Q: What does r²SCAN-D4/SMD//B3LYP-D4 give for the SiF3-NHSi(NH2)3 + H3O⁺ acid hydrolysis reaction in water (Si–N cleavage, silicon nitride cluster model) (explicit solvation by 3 further H2O, 1 mol dm⁻³ etchant, by an associative mechanism) (remark: this method missed its lab check)?
A: The Gibbs free energy of the fourth transition state (Si-N bond cleavage) relative to the separated reactants at 25 °C is -31.5 kJ mol⁻¹ and the Gibbs free energy change from the separated reactants to the product complex at 25 °C is -70.9 kJ mol⁻¹.

Q: What does r²SCAN ΔSCF give for B on Si's site next to Cl on C's site in 4H-SiC in P63mc (4H polytype, charge +2, on the Si site with 4 C at 1.88 to 1.89 Å and the C site with 4 Si at 1.88 to 1.90 Å, atom: B with 3 C at 1.64 to 1.65 Å, part of the defect) (remark: such values missed their lab check, which had only other elements)?
A: The B 1s binding energy minus that of boron substituting for silicon in charge state -1 is 1.83 eV, the initial-state B 1s binding-energy shift with respect to the B_Si defect with charge -1 is 1.66 eV and the core-hole screening contribution to the B 1s binding-energy shift with respect to substitutional B_Si with charge -1 is 0.17 eV.

Task: estimate the harmonic transition-state theory on optB88-vdW//rev-vdW-DF2 result for the reaction SiH2I2* → SiH2I* + I* on Ru/Si-terminated CsCl-type RuSi(110) precovered with 14.4 Si per nm² (0.97 nm² cell) (remark: the same calculation in rev-vdW-DF2 missed its lab check on clean surfaces' barriers).
Answer: log10 k_fwd (s⁻¹) at 200 °C 5.3, log10 k_fwd (s⁻¹) at 300 °C 6.6, log10 k_fwd (s⁻¹) at 400 °C 7.5 and reactive sticking coefficient at 300 °C (log10) -4.9

Q: What does PBE0-D4//rev-vdW-DF2 give for solid Al2Mg(acac)4(OiPr)4 (molecular crystal, space group Ccce, 2 formula units per primitive cell) (remark: the same calculation in rev-vdW-DF2 missed its lab check on differences between like compounds; melting and decomposition are ignored; this method overstates metal-organics' vapor pressures, on average over tenfold)?
A: The log₁₀(P_sat/Pa) at 25 °C is -6.5, the log₁₀(P_sat/Pa) at 200 °C is 3.6, the log₁₀(P_sat/Pa) at 250 °C is 5.3, the log₁₀(P_sat/Pa) at 300 °C is 6.6 and the sublimation temperature at 1 Torr vapor pressure is 435 K.

Task: estimate the harmonic transition-state theory on rev-vdW-DF2 result for the reaction Al(CH3)Cl* → AlCl* + CH3* on Al/Cu-terminated η2-CuAl(001) (axes b < c < a) (remark: this method missed its lab check on barriers).
Answer: log10 k_fwd (s⁻¹) at 200 °C 5.4, log10 k_fwd (s⁻¹) at 300 °C 6.6, log10 k_fwd (s⁻¹) at 400 °C 7.5 and log10 k_b (s⁻¹ per site, unit coverages) at 300 °C 7.3

Q: What does rev-vdW-DF2//r²SCAN+rVV10 give for the reaction O-Ga(NMe2)2* + NH3 → O-Ga(NH2)(NMe2)* + HNMe2 (co-reactant's ligand exchange; following O-H* + Ga(NMe2)3 → O-Ga(NMe2)2* + HNMe2; the grafted Ga is bonded to one O and one OH of the surface) on α-cristobalite SiO2(101) with a single-silanol surface concentration of 4.9 × 10¹⁴ cm⁻² (slab area 1.63 nm² per cell) (remark: not checked against measurements; includes a rearrangement of the surface)?
A: The energy change on reactant adsorption (adsorbed minus separated) is -0.78 eV.

Q: What does RPBE give for a single Sb atom adsorbed on Ru(10-10) (remark: the same calculation in r2SCAN+rVV10 missed its lab check on barriers; the program warned about an electronic state; the slab's magnetism may be an artefact)?
A: The lowest hopping diffusion barrier is 0.366 eV and the second-lowest directional hopping barrier for surface diffusion is 1.018 eV.

Task: estimate the r²SCAN on HSE06 geometries result for C on Ge's site next to a vacancy of Ge in diamond-cubic Ge in Fd-3m (at the measured lattice, charge -1, spin 1/2, about Cs symmetry, nucleus: C with 3 Ge at 1.99 to 2.00 Å, part of the defect and with the most spin) (remark: sensitive to the k-mesh).
Answer: spin density integrated over the atom's Voronoi cell 0.583 electrons

Task: estimate the CCSD(T)//ωB97X-D3(BJ) result for the gas-phase ligand exchange InH2F + SiH4 → InH3 + SiH3F (remark: not checked against measurements; its basis overbinds saddles with such heavy atoms, so the barrier is probably too low).
Answer: enthalpy of activation at 298 K (singlet pathway, from separated reactants) 2.6 kJ mol⁻¹

Q: What does r²SCAN+rVV10 on rev-vdW-DF2 geometries give for an ordered monolayer of C6H6O (R-OH → RO* + H*, R = phenyl, H* on a surface anion) on (001) face of bare monoclinic WO3 (remark: this kind of calculation missed its lab check; at one density or more, protons moved, so the layer isn't quite the equation's product)?
A: The energetically most favourable coverage on a per-molecule basis, of 1.84 and 3.69 is 3.69 molecules/nm².

Task: estimate the DD-r²SCAN result for N at the O position neighboring Y at the Al position (N_{O}–Y_{Al}) in α-Al2O3 in R-3c, No. 167 (ground-state structure at each charge state q) (remark: its two charges lie on unlike sites or axes; not checked against measurements).
Answer: (1+/0) defect level above the top of the valence band 2.59 eV, pressure coefficient of the (+1/0) transition level relative to the valence band maximum 0 meV/GPa and d[E_C − ε(+1/0)]/dP 50 meV/GPa

Q: What does HSE06 give for Nb at the Hf position neighboring Zr at the Hf position (Nb_{Hf}–Zr_{Hf}) in monoclinic HfO2 (charge 0, spin 1/2, about C1 symmetry, nucleus: Hf with 7 O at 2.04 to 2.26 Å, 3.29 Å from the atom with the most spin)?
A: The spin density integrated over the atom's Voronoi cell is 0.001 electrons.

Q: What does harmonic transition-state theory on rev-vdW-DF2 give for *CH3OH → *CH3O + *H on the Al/Ru-terminated RuAl(110) facet (remark: this method missed its lab check on barriers)?
A: The log10 k_fwd (s⁻¹) at 200 °C is 9.6, the log10 k_fwd (s⁻¹) at 300 °C is 10.2, the log10 k_fwd (s⁻¹) at 400 °C is 10.7, the log10 k_b (s⁻¹ per site, unit coverages) at 300 °C is 1.1 and the reactive sticking coefficient at 300 °C (log10) is -0.4.

Task: estimate the r2SCAN result for a freestanding (10-11) thin film (t = 0.67 nm) of hexagonal Ti in P63/mmc, No. 194 (6 atomic planes, top and bottom Ti-terminated, each 0.37 Å from the next plane inward as cut, 300 K, [1-210] transport direction, from projections on atom-centered spheres) (remark: magnetic here, unlike the bulk, perhaps spuriously; functionals differ widely on its moments; very sensitive to the Fermi level).
Answer: fraction of the ballistic conductance carried by layer 1 from the top 16.7 %, fraction of the ballistic conductance carried by layer 2 from the top 19.4 %, fraction of the ballistic conductance carried by layer 3 from the top 13.8 %, fraction of the ballistic conductance carried by layer 4 from the top 13.8 %, fraction of the ballistic conductance carried by layer 5 from the top 19.5 % and fraction of the ballistic conductance carried by layer 6 from the top 16.8 %

Q: What does r2SCAN give for interstitial C (C_{i}) in trigonal Ta2N (tantalum nitride) in P-31m, No. 162 (other low-energy geometry: C_N with the ejected host N off-lattice, C–Ta coordination number 6, C offset 0.04 Å from the nearest ideal N site) (remark: not checked against measurements; the lowest interstitial has a host atom off its site, which may take a high barrier to reach)?
A: The site energy relative to the r2SCAN minimum, C surrounded by 6 Ta with displaced host N, ZPE-uncorrected is 0.10 eV.

Q: What does RPBE//rev-vdW-DF2 give for the surface step NiCl2* + Al* ⟶ AlCl* + NiCl* on NiAl(100) terminated by Al (remark: the saddle is only one stage's, and another may be higher; DFT didn't follow the whole path)?
A: The activation energy relative to the separately adsorbed reactants is 0.73 eV.

Task: estimate the r2SCAN result for Zn replacing Ga at an edge-type threading dislocation with an a-type Burgers vector in hexagonal GaN (gallium nitride) in P63mc, No. 186 (Burgers vector 1/3⟨11-20⟩, line along [0001], glide plane (1-100), core structure: 5/7 ring, one defect per 10.4 Å of line) (remark: this method missed its lab check in Si).
Answer: segregation energy to the dislocation with E_F at VBM + 1.14 eV, sign chosen so that positive means attraction 1.21 eV and segregation energy to the dislocation with E_F at VBM + 1.99 eV, sign chosen so that positive means attraction 0.52 eV

Q: What does r²SCAN on HSE06 geometries give for F at the O position neighboring Sc at the Mg position (F_{O}–Sc_{Mg}) in periclase (MgO) (charge 0, spin 1, about Cs symmetry, nucleus: O with 6 Mg at 2.10 to 2.14 Å, 3.59 Å from the atom with the most spin, mean of 2 alike) (remark: the ground state is unsure)?
A: The electric quadrupole interaction constant eQV_zz/h of O-17 is 0.30 MHz and the spin density integrated over the atom's Voronoi cell is 0.022 electrons.

Task: estimate the r²SCAN molecular dynamics result for the recoil ejection of O from the surface of initially clean TiN(100) with 8.4 O atoms added per nm² (11.04 eV primary knock-on atom O in the topmost position, 2 O–Ti bonds to the slab, directed along the normal toward vacuum, 0.71 nm² cell, 0 K, one simulation).
Answer: O rise (t = 4.76 fs) 0.54 angstrom, O rise (t = 10.06 fs) 1.07 angstrom, O rise (t = 15.3 fs) 1.51 angstrom, O rise (t = 22.61 fs) 2.03 angstrom, O rise (t = 31.05 fs) 2.55 angstrom and O rise (t = 40.64 fs) 3.05 angstrom

Task: estimate the LAK on r²SCAN geometries result for an O atom (bonded to 2 In, 1 Ga and 1 Zn at 1.99 to 2.17 Å) in amorphous mixed oxide of indium, gallium and zinc in the atomic proportions 4:1:1 (undefected host, quenched structure no. 5) (remark: such values missed their lab check; a learned potential made the glass; the sign means little, as η is near 1).
Answer: C_Q (e²qQ/h) of ¹⁷O -1.90 MHz

Task: estimate the r2SCAN result for interstitial H near the interface of SiO2 on Si(001) (0.4 Å into the amorphous SiO2 from interface 1, bonded to 1 O at charge +1, bonded to 1 Si at charge -1) (remark: one site in one model; a metastable level in HSE06; its rebonding leaves an atom further out short of a bond; the same calculation in HSE06 missed its lab check).
Answer: (+1/0) charge transition level above the Si VBM 0.51 eV and (0/-1) charge transition level above the Si VBM 0.51 eV

Q: What does DD-r²SCAN give for Te on O's site in wurtzite ZnO in P63mc (net spin 0 μB at charge +2 and 1 μB at charge +1)?
A: The (2+/1+) defect level above the top of the valence band is 1.08 eV and the (2+/1+) defect level below the bottom of the conduction band is 2.27 eV.

Task: estimate the r2SCAN result for Janus monolayer SiGeSe2 of SnS type with Si–Se in the top sublayer and Ge–Se in the bottom sublayer (relaxed from a polar initial structure) (remark: not checked against measurements; the polarization's branch is taken from another method; another form is lower than the polar one).
Answer: in-plane polarization P_2D 564 pC/m and effective charge from the dipole moment per metal atom divided by its polar displacement 4.2 e

Task: estimate the LAK on r²SCAN geometries result for an O atom (bonded to 2 Ga and 1 Zn; 3.27 Å from the defect) at an O vacancy holding one H (charge +1; as H on metal; the missing O was bonded to 2 Ga and 1 Zn; nearest metals Ga at 1.8 Å, Zn at 2.0 Å, Ga at 2.8 Å, Zn at 3.3 Å and Ga at 3.5 Å) in amorphous mixed oxide of indium, gallium and zinc in the atomic proportions 1:3:2 (remark: such values missed their lab check; a learned potential made the glass; includes a lasting rearrangement of the glass).
Answer: C_Q (e²qQ/h) of ¹⁷O 5.52 MHz

Q: What does rev-vdW-DF2//r²SCAN+rVV10 give for the reaction Ga(C2H5)2* + F* → Ga vacancy + GaF(C2H5)2(g) at a top Ga atom (originally bonded to 5 F) on GaF3(01-12) slab at its fivefold-coordinated site (2.01 nm^2 surface supercell) (remark: not checked against measurements; a state may be metastable)?
A: The etch product desorption energy is 2.23 eV.

Task: estimate the rev-vdW-DF2 result for the band of the C-O stretch of O bonded to C and two W (the lower in wavenumber of 2 such; one mode per cell) at the reacting site after the step Mo(CO)6 → Mo(CO)5* + CO* on pristine W(110) (supercell cross-section 1.1 nm²) (remark: such values missed their lab check in r2SCAN+rVV10; the product may have lower forms).
Answer: harmonic vibrational wavenumber ν̃ 961 1/cm

Task: estimate the rev-vdW-DF2 result for the reaction Ta(NH3)I* → Ta(NH2)(HI)* on N-terminated ε-TaN(10-11) (remark: this method puts whole depositions too far uphill).
Answer: ΔE_rxn (species adsorbed separately) 1.22 eV

Q: What does rev-vdW-DF2 give for the elementary step cyclo[CH2CH2CH2CH2CH]* → cyclo[CH2CH2CH2CHCH]* + H* on the Hf/N-terminated HfN(100) surface (remark: not checked against measurements)?
A: The ΔE_rxn (species adsorbed separately) is 0.19 eV.

Q: What does r2SCAN give for an O atom (bonded to 1 In and 2 Ga; 2.92 Å from the defect) at an O vacancy holding one H (charge -1; as H on metal; the missing O was bonded to 2 In and 2 Zn; nearest metals In at 1.7 Å, In at 2.1 Å, Zn at 2.3 Å, Zn at 2.3 Å and In at 3.2 Å) in amorphous mixed oxide of indium, gallium and zinc in the atomic proportions 4:2:3 (remark: such values missed their lab check; a learned potential made the glass; metals trap two of the electrons, and in HSE06 such forms are almost never as stable as charge +1)?
A: The C_Q (e²qQ/h) of ¹⁷O is 5.47 MHz and the EFG asymmetry parameter η is 0.81.

Task: estimate the DD-r²SCAN result for substitutional Se (Se_{C}) in cubic diamond (C) (total spin moment of 1 μB in the +1 charge state and 0 μB in the 0 charge state) (remark: such values missed their lab check).
Answer: Franck–Condon energy E_FC in final charge state +1, from the ground-state geometry of initial charge state 0 0.42 eV, dimensionless Huang–Rhys coupling constant S for the defect relaxing in charge state +1 from its charge 0 geometry 8.3, effective vibrational quantum ħΩ at charge +1 along the generalized coordinate Q between charge states +1 and 0 50 meV, Franck–Condon energy E_FC in final charge state 0, from the ground-state geometry of initial charge state +1 0.40 eV, dimensionless Huang–Rhys coupling constant S for the defect relaxing in charge state 0 from its charge +1 geometry 7.5 and effective vibrational quantum ħΩ at charge 0 along the generalized coordinate Q between charge states +1 and 0 54 meV

Q: What does r²SCAN+rVV10 give for the band of the C-H stretch of CH2 bonded to two Mo and N (the higher in wavenumber of 2 such; one mode per cell) at the reacting site after the step NMe2* → MeN=CH2* + H* (earlier: NMe2 is adsorbed alone) on bare Mo(110) (1.1 nm² cell) (remark: such values missed their lab check in r2SCAN+rVV10; the product may have lower forms)?
A: The harmonic vibrational wavenumber ν̃ is 2989 1/cm, the Morse-estimated fundamental ν_01 is 2852 1/cm and the ω_harm (D in place of H) is 2194 1/cm.

Task: estimate the harmonic transition-state theory on rev-vdW-DF2 result for the Langmuir-Hinshelwood step O* + C5H5* → OH* + cyclo[CCHCHCHCH]* on the (100) facet of Rh (remark: this method missed its lab check on barriers).
Answer: common logarithm of the rate constant of the forward reaction in s⁻¹ per site, at 200 °C and unit coverages -0.3, common logarithm of the rate constant of the forward reaction in s⁻¹ per site, at 300 °C and unit coverages 1.9, common logarithm of the rate constant of the forward reaction in s⁻¹ per site, at 400 °C and unit coverages 3.4 and log10 k_b (s⁻¹ per site, unit coverages) at 300 °C 9.1